crystal	symmetry	functional	E$_{form}$ [eV per atom]
double perovskite La$_2$FeCoO$_6$	R$\bar{3}$, rhombohedral	r2SCAN meta-GGA	-2.74